First-principles data

Pt_Si + H near the HfO2/SiO2/Si0.75Ge0.25(001) interface, Si0.75Ge0.25 pseudomorphically strained to Si, 3.1 Å into the Si0.75Ge0.25 from interface 1, its upper (001) face against SiO2 / hybrid DFT (HSE06) (remark: one site in one model; this method missed its lab check) / Fermi-contact term A_iso for Pt-195, atom of highest spin density, q = 0 -255.5 MHz